DFT results

A freestanding sheet of monoclinic Hf2Zr2SnS10 (space group C2/m, monoclinic) (2L) was studied in HISS, where its IP equals 7.59 eV. A (001)-oriented surface of cubic PtSbAs (space group P213, cubic) (film 6.2 angstroms in thickness) was studied in HSE06, where its IP equals 5.15 eV. The (11-20) surface of CsScCdBr6 (space group P312) (14.0 Å film) was studied in r2SCAN, where its IP equals 7.13 eV. Within HSE06, the (100) surface of BaSe2S (space group P-421m) (14.1 Å film) is found to have an IP of 5.60 eV.